{"compound": "Y6PtO12", "space_group": "R-3, no. 148", "method": "HSE06", "calculated least direct gap [eV]": 0.79}
{"compound": "Y2FeIrO7", "space_group": "Imma, no. 74", "method": "HSE06", "calculated least direct gap [eV]": 0.66}